| Formula | Symmetry | System | Functional | Result |
|---|---|---|---|---|
| Ga2Te5 | I4/m | +2.25% axial strain along [100] at fixed cross-section | HSE06 | mean distance to the nearest neighbour 2.700 Å; shortest distance from Ga to its first shell of neighbours 2.648 Å; longest distance from Ga to its first shell of neighbours 2.652 Å |
| ZrCuGa | F-43m | - | HSE06 | density of states within about 0.2 eV of the Fermi level 0.066 states/eV per atom |
| Ga2Al4N3P3 | Cm | - | r²SCAN | formation energy -0.75 eV/atom |
| Nb2MoAu | Fm-3m | - | RPA@r²SCAN | formation energy 0.07 eV/atom |